According to r2SCAN, with independent particles, Hg$_{3}$Pb$_{4}$ (Cm, monoclinic) has a 365 nm k value of the film of 3.40 and a film refractive index at 365 nm of 1.11.
According to r2SCAN, with independent particles, Ba$_{2}$Mg$_{3}$Si$_{4}$ (C2/m, monoclinic) has a 365 nm k value of the film of 2.72 and a film refractive index at 365 nm of 2.84.
According to r2SCAN, with independent particles, famatinite Cu$_{3}$SbS$_{4}$ (I$\bar{4}$2m, tetragonal) has a 365 nm k value of the film of 1.38 and a film refractive index at 365 nm of 2.77.
According to r2SCAN, with independent particles, KNi$_{4}$P$_{2}$ (R$\bar{3}$m, rhombohedral) has a 365 nm k value of the film of 1.74 and a film refractive index at 365 nm of 1.89.
At the r2SCAN with the gap of HSE06, with independent particles level, Ni$_{5}$O$_{6}$ (C2/m, monoclinic) shows a 365 nm k value of the film of 1.06 and a film refractive index at 365 nm of 3.25.
According to r2SCAN+rVV10, with independent particles, YPt$_{4}$Ag (F$\bar{4}$3m, cubic) has a 365 nm k value of the film of 2.71 and a film refractive index at 365 nm of 1.86.
At the r2SCAN+rVV10, with independent particles level, PmSe (Fm$\bar{3}$m, cubic) shows a 365 nm k value of the film of 0.35 and a film refractive index at 365 nm of 1.83.
According to r2SCAN, with independent particles, MgFeGe (P4/nmm, tetragonal) has a 365 nm k value of the film of 2.32 and a film refractive index at 365 nm of 2.88.
According to r2SCAN+rVV10, with independent particles, Ag$_{2}$TeSe$_{2}$ (C2/m, monoclinic) has a 365 nm k value of the film of 2.16 and a film refractive index at 365 nm of 2.25.
According to r2SCAN, with independent particles, YOsB$_{2}$ (Pnma, orthorhombic) has a 365 nm k value of the film of 2.11 and a film refractive index at 365 nm of 3.03.
According to r2SCAN, with independent particles, La$_{3}$MgN (Pm$\bar{3}$m, cubic) has a 365 nm k value of the film of 1.69 and a film refractive index at 365 nm of 1.46.
At the r2SCAN, with independent particles level, Ta2CN (P4/mmm) shows a 365 nm k value of the film of 1.62 and a film refractive index at 365 nm of 1.35.
At the r2SCAN, with independent particles level, Sc$_{4}$GeTe$_{3}$ (Cmmm, orthorhombic) shows a 365 nm k value of the film of 1.49 and a film refractive index at 365 nm of 2.93.
According to r2SCAN with the gap of HSE06, with independent particles, Na$_{4}$Sr$_{2}$SiAs$_{4}$ (Cc, monoclinic) has a 365 nm k value of the film of 1.38 and a film refractive index at 365 nm of 3.26.
According to r2SCAN, with independent particles, Pa$_{2}$Co$_{6}$B (Fm$\bar{3}$m, cubic) has a 365 nm k value of the film of 3.97 and a film refractive index at 365 nm of 4.36.
According to r2SCAN, with independent particles, Sc$_{5}$BiSb$_{4}$ (C2/m, monoclinic) has a 365 nm k value of the film of 2.46 and a film refractive index at 365 nm of 2.78.
According to r2SCAN, with independent particles, CrB-type ZrAl (Cmcm) has a 365 nm k value of the film of 2.32 and a film refractive index at 365 nm of 2.78.
At the r2SCAN with the gap of HSE06, with independent particles level, Ba$_{2}$ZnO$_{3}$ (C2/c, monoclinic) shows a 365 nm k value of the film of 0.00 and a film refractive index at 365 nm of 2.07.
At the r2SCAN+D4, with independent particles level, LaHg$_{2}$ (P6/mmm, hexagonal) shows a 365 nm k value of the film of 2.74 and a film refractive index at 365 nm of 2.08.
At the r2SCAN+rVV10, with independent particles level, Y$_{3}$Ni$_{2}$Zn$_{9}$ (Immm, orthorhombic) shows a 365 nm k value of the film of 2.28 and a film refractive index at 365 nm of 1.73.
According to r2SCAN, with independent particles, Mn$_{3}$Co$_{3}$Ga$_{2}$ (P$\bar{4}$m2, tetragonal) has a 365 nm k value of the film of 3.03 and a film refractive index at 365 nm of 2.40.
According to r2SCAN, with independent particles, hexagonal dicobalt germanide (P6$_{3}$/mmc, hexagonal) has a 365 nm k value of the film of 2.17 and a film refractive index at 365 nm of 2.49.
At the r2SCAN with the gap of HSE06, with independent particles level, Ga$_{4}$SnSb$_{2}$Te (I$\bar{4}$, tetragonal) shows a 365 nm k value of the film of 2.05 and a film refractive index at 365 nm of 3.77.
According to r2SCAN, with independent particles, Ba2Nb5O9 (P4/mmm) has a 365 nm k value of the film of 1.23 and a film refractive index at 365 nm of 2.01.